DFT results

Calculations on a surface O atom (bonded to 2 H and 2 Zn; donating an H bond to F, donating an H bond to O; 0.1 Å below the adsorbate-free surface's top heavy atom) beside intact adsorbed MoF6 on a-InGaZnO₄ with OH coverage of 6.9 nm⁻² (adsorbate coverage of 0.86 per nm²) with r2SCAN+rVV10 (remark: one small patch, and a learned potential made the glass; the surface is metastable, as it has a lower form; at best metastable, as a reacted form is lower; a bond of the surface opens) yield a min. O-H bond distance of 1.00 Å, an O-H bond length (max) of 1.01 Å, a min. O-Zn bond distance of 2.09 Å, an O-Zn bond length (max) of 2.24 Å, a H···O distance of the donated hydrogen bond of 1.67 Å and a H···F distance of the donated hydrogen bond of 1.62 Å.

With optB88-vdW//r2SCAN+rVV10, we obtain for the reaction [C5H6O2]H* + Hf(NEtMe)4 → [C5H6O2]Hf(NEtMe)3* + HNEtMe (Hf(NEtMe)4 = tetrakis(ethylmethylamido)hafnium) at a full inhibitor layer of acetylacetone (enol) (bound by Hacac → C5H7O2* + ½ H2; 2.5 per nm²), less one molecule per cell, on Ru (0001), bare (1.57 nm² surface unit cell) (remark: not checked against measurements) a saddle-point energy relative to the isolated reactants of -1.23 eV, an activation barrier relative to the adsorbed state of 0.23 eV, an energy of the adsorbed products relative to the separated reactants of -2.13 eV and a reaction energy from the separated reactants to the separated products of -1.75 eV.

Calculations on the aqueous cleavage of the Si-H bond of Si(OH)-H on an edge of a ten-atom cage cut from silicon and capped with H, as on a (100) face (a cluster model of silicon) by HF (associative pathway, 3 additional explicit waters, etchant concentration 1 mol/L) with r2SCAN-D4/SMD//B3LYP-D4 (remark: this method missed its lab check) yield an activation free energy at 25 °C (largest rise from the reactants or any earlier minimum) of 49.9 kJ/mol and a log10 of the per-bond transition state theory rate in s⁻¹ at 25 °C in 1 M etchant of 4.0.

With detailed balance with unit sticking on rev-vdW-DF2, we obtain for AlH₂(acac) on Rh(111) (acac: acetylacetonate) (remark: this method missed its lab check on binding energies; some starts fell apart, so it may be short-lived) a log10 of the rate constant for desorption in s⁻¹ at 200 °C of -8.7, a log10 of the rate constant for desorption in s⁻¹ at 300 °C of -3.8 and a log10 of the rate constant for desorption in s⁻¹ at 400 °C of -0.5.

With ωB97M-V//r2SCAN+rVV10, we obtain for the reaction [C4H11O3Si]* + Ru(tmm)(CO)3 → [C4H11O3Si]Ru(tmm)(CO)2* + CO (Ru(tmm)(CO)3 = tricarbonyl(trimethylenemethane)ruthenium) at a full inhibitor layer of butyltrihydroxysilane (bound by Si(nBu)(OH)3 → SiC4H11O3* + H*; 2.8 per nm²), less one molecule per cell, on SiOCH model surface of methylated a-SiO₂ (2.8 Si-CH₃/nm², 1.4 OH/nm²) (1.45 nm² surface unit cell) (remark: not checked against measurements; one patch of a glass that a learned potential made; the slab may have a lower form) an energy of the adsorbed products relative to the separated reactants of 0.49 eV and a reaction energy from the separated reactants to the separated products of 0.63 eV.

Calculations on CCHCHC on the (111) surface of iridium precovered with 5.8 oxygen atoms per nm² (1.03 nm² surface supercell) with optB88-vdW//rev-vdW-DF2 (remark: the same calculation in rev-vdW-DF2 missed its lab check on clean surfaces) yield a formation energy with CH₄(g) and H₂(g) as reference states of 5.06 eV and a change in E_ads with respect to the pristine surface (positive = less strongly bound) of 1.07 eV.

With PBEsol ΔSCF on r2SCAN+rVV10 geometries, we obtain for a surface Al atom (bonded to 4 O, and to Cl of the adsorbate; 3.1 Å below the adsorbate-free surface's top heavy atom) beside reacted HfCl4 (split into Cl3Hf (on F and O) and Cl (on Al)) on amorphous Al₂O₃ bearing 7.2 fluorine atoms per square nanometer (adsorbate coverage of 0.90 per nm²) (remark: its lab check passed, but had no case like this; one small patch, and a learned potential made the glass; the surface is metastable, as it has a lower form; other products may be lower) an Al 2p3/2 CLS relative to the substrate component of -0.34 eV.

Calculations on Co(iPr-amd) adsorbed on Si-terminated CoSi2(111) (iPr-amd: N,N'-diisopropylacetamidinate) with optB88-vdW//rev-vdW-DF2 (remark: the same calculation in rev-vdW-DF2 missed its lab check) yield a reaction energy to form it from solid cobalt and gaseous CH₄, NH₃ and H₂ of 4.48 eV.

Calculations on an M-phase (P21/c) HfO₂ (001) film with 8 layers of metal ions and vacuum on both sides (lattice relaxed parallel to the surface, original as-cut areas, both faces bare) with r2SCAN+rVV10 (remark: not checked against measurements) yield an average Bader charge per cation in cation layer 1 from each surface, both sides averaged of 2.59 e, an average Bader charge per cation in cation layer 2 from each surface, both sides averaged of 2.65 e, an average Bader charge per cation in cation layer 3 from each surface, both sides averaged of 2.65 e and an average Bader charge per cation in cation layer 4 from each surface, both sides averaged of 2.65 e.

Calculations on Se at the N position in beta-silicon nitride (charge +1, on the N site with 3 Si at 1.73 to 1.74 Å, atom: N with 4 Si at 1.81 to 2.13 Å, 4.4 Å from the defect) with r2SCAN yield a ground-state Bader charge of N of -2.32 e and a Bader charge difference Δq of N (defective minus pristine crystal) of -0.01 e.

With RPBE//rev-vdW-DF2, we obtain for MoHCp2 adsorbed on Si-terminated tetragonal MoSi2(112) (remark: the same calculation in rev-vdW-DF2 missed its lab check) a formation energy w.r.t. Mo(s) + CH₄(g) + H₂(g) of 13.03 eV.

With PBEsol at r2SCAN's lattice, we obtain for the In–Si complex (In_{Si}–Siᵢ) in c-silicon (charge +1, C3v symmetry, atom: the defect's Si, with 1 In and 9 Si as neighbours) an ωE (stiffest axis, all other atoms clamped, 64-site cell, 1 k-point) of 294 cm⁻¹.

Calculations on CaPdCd (space group Pnma) (r2SCAN structure, axes b < a < c) with PBEsol yield a ballistic conductance per unit area across the (001) plane of 0.467 ×10¹⁵ S/m², a ballistic conductance per unit area across the (100) plane of 0.442 ×10¹⁵ S/m², a ballistic conductance per unit area across the (010) plane of 0.468 ×10¹⁵ S/m², a ballistic conductance per unit area across the (110) plane of 0.503 ×10¹⁵ S/m², a ballistic conductance per unit area across the (101) plane of 0.448 ×10¹⁵ S/m² and a ballistic conductance per unit area across the (011) plane of 0.488 ×10¹⁵ S/m².

With r2SCAN+rVV10, we obtain for the reaction Si-O + HF → Si-F + H-O of one molecule with one Si-O bond in H-free amorphous silicon oxycarbide with 9 at.% C (Si₄₂C₁₀O₆₄ model) (before the molecule arrives, at one 1.67 Å bond selected for its low-energy transition state, attacked Si coordinated to 4 O, leaving O to 2 Si at 133° to that bond) (remark: the glass is a bond-switching model) a net charge on the attacked Si by Bader partitioning of 3.26 e and a q_Bader(leaving O) of -1.61 e.

With ωB97M(2)//PBE0-D3(BJ), we obtain for the gas-phase reaction B(NMe2)2 → B(NMe2) + NMe2 (remark: not checked against measurements) a BDE at 298 K of 324.9 kJ/mol.

Calculations on gaseous Ir(O)H2⁻ (singlet, anion of: dihydridooxoiridium) with ωB97X-D3(BJ) yield a Hirshfeld charge on Ir of -0.28 e, a Hirshfeld charge on O of -0.47 e and a net charge on each H atom from Hirshfeld population analysis of -0.12 e.

With ωB97M-V//ωB97X-D3(BJ), we obtain for electron-attachment-induced dissociation of gaseous GeH into Ge⁻ and a neutral hydrogen atom (remark: not checked against measurements) a thermochemical threshold Eth(0 K) of 1.65 eV.

Calculations on the dissociation of adsorbed Mo(NH)F into adsorbed Mo(NH) and F on Mo/N-terminated β-Mo₂N(001) with harmonic transition-state theory on optB88-vdW//rev-vdW-DF2 (remark: the same calculation in rev-vdW-DF2 missed its lab check on barriers; the program warned about an electronic state) yield a log10 of the backward rate constant in site⁻¹ s⁻¹ at 300 °C and unit coverages of 10.7.

With rev-vdW-DF2, we obtain for the reaction Al(N(CH3)2)2(iPr-amd)* → Al(N(CH3)2)(iPr-amd)* + N(CH3)2* on Al-terminated θ-CuAl2(001) (iPr-amd: N,N'-diisopropylacetamidinate) (remark: this method missed its lab check) an ETS − EIS, with the adsorbed reactant as initial state of 0.69 eV and an energy of the activated complex relative to the reactant in the gas phase of -1.53 eV.

Calculations on a C atom (bonded to 2 O and C) of intact adsorbed acetic acid on bare GaAs(110) surface (adsorbate coverage of 0.74 per nm²) with r2SCAN on r2SCAN+rVV10 geometries (remark: less sure, as electrons probably drifted into a level that the hole pulls down) yield a final-state Bader charge of C, including the core-hole charge of 0.39 e and a Bader electrons gained by the adsorbate upon core-hole creation (overestimates the charge transfer) of 0.67.

With HSE06 on r2SCAN geometries, we obtain for an O atom (neighbours Zn at 1.95 Å (which has 4 O), In at 2.04 Å (5 O), In at 2.08 Å (5 O); 3.53 Å from the defect) at an O vacancy holding one H (charge -1; as H on metal; the missing O was bonded to 1 In, 1 Ga and 2 Zn; nearest metals Zn at 1.9 Å, Ga at 1.9 Å, Zn at 2.4 Å, In at 3.2 Å and Ga at 3.4 Å) in In-Ga-Zn oxide (amorphous, 3:1:2 metal atomic ratio) (remark: such values missed their lab check; a learned potential made the glass; it may ionize in a larger cell; metals trap two of the electrons, and in HSE06 such forms are almost never as stable as charge +1) a ¹⁷O QCC (C_Q) of 5.74 MHz and a ηQ of 0.13.

With RPBE ΔSCF on r2SCAN+rVV10 geometries, we obtain for an O atom (bonded to H and C; donating an H bond to O) of intact adsorbed tBuCOOH on Mo(110), with half a layer of O in threefold hollows (2×1) (coverage 0.89 per nm²) (remark: not checked against measurements) a core-level O 1s binding-energy shift (relative to O bonded to H and C in gaseous tBuCOOH, after adding the adsorbate-free surface's work function) of -1.65 eV.

With non-spin-polarized r2SCAN+rVV10//rev-vdW-DF2 in VASP, we obtain for CH₂CHCH₂* + O* → CH₂CCH₂* + OH* on Cu(111) (remark: the same calculation in rev-vdW-DF2 missed its lab check; these minima needn't be the lowest) an intrinsic forward barrier from the minimum immediately before the transition state of 1.209 eV and a reverse barrier from the local minimum just after the transition state of 0.590 eV.

With PBEsol + SOC + Boltzmann transport, we obtain for MnP-type PtSi(010) roughened by a half-monolayer strip of its own atoms between two straight steps (step-step distance approx. 11.9 Å, in-plane cell area 134 Å²) (remark: the same calculation in r2SCAN missed its lab check on pure metals) a surface diffuseness 1 − p (0 = fully specular) of 0.631, a resistivity increase due to surface scattering times film thickness, per surface, for thick films, averaged over the direction of current flow of 17.52 μΩ cm nm, a Δρ∥·t per surface in the large-thickness limit (current parallel to the steps, along [100]) of 13.19 μΩ cm nm and a (ρ − ρ_bulk)·t per surface of a thick film (current along [001], ⊥ steps) of 21.80 μΩ cm nm.

Calculations on the Si–N bond-breaking reaction between NH₂O⁻ and a cluster mimicking silicon nitride (Si(NHSiH₃)₂(OH)-NHSiH₃) under aqueous conditions (associative pathway, 3 additional explicit waters, etchant concentration 1 mol/L) with PBE0-D3(BJ)/SMD//B3LYP-D4 (remark: this method missed its lab check) yield a free energy of the pre-reaction complex with respect to the isolated reactants at 25 °C of -17.2 kJ/mol, a G_rel of the 1st TS (forming Si–O bond, 25 °C, zero at separated reactants) of 32.1 kJ/mol, a ΔG of the first intermediate (adduct) vs. separated reactants at 25 °C of 17.4 kJ/mol, a TS2 free energy referenced to the free reactants (H-transfer step, T = 25 °C) of 31.7 kJ/mol, a relative Gibbs energy of the adduct INT2 (25 °C, separated reactants as zero) of 34.0 kJ/mol and a ΔG(separated reactants → Si-N cleavage TS3) at 25 °C of 42.0 kJ/mol.

Calculations on Fe at the Ti position in rutile titania (charge +1, spin 3/2, about C2v symmetry, nucleus: Fe with 6 O at 1.77 to 2.04 Å, part of the defect and with the most spin) with PBEsol on HSE06 geometries (remark: this charge is never the stable one; the ground state is unsure) yield a ∫(ρ↑ − ρ↓) dV over the atom's Voronoi cell of 2.231 electrons.

Calculations on Sn-doped m-HfO₂ (P21/c), 6.25 cat% Sn (epitaxially strained to the (111) plane of the polar phase at +2% biaxial strain, in its own lowest-energy orientation, single Hf₃₀Sn₂O₆₄ SQS) with LDA (remark: not checked against measurements) yield a one third of the trace of the static dielectric tensor at fixed strain of 18.3, a static permittivity normal to the film at fixed strain, with its long axis at about 55° to the film's normal, its twofold axis at about 55° to the film's normal and the normal within its obtuse angle of 18.9, a ⟨ε∞⟩ of 5.14, a minimum principal value of the static relative permittivity tensor at fixed strain of 15.4, an intermediate principal static dielectric constant (strain-clamped) of 19.3 and a maximum principal value of the clamped static dielectric tensor (constant strain) of 20.1.